Computed values

| Compound | Space group | Method | E$_f$ [eV/atom] |
|---|---|---|---|
| Ra2NbMoO6 | Fm-3m | DFT-HSE06 | -2.6 |
| K$_2$NiCl$_2$F$_2$ | I4/mmm | DFT-r2SCAN | -2.2 |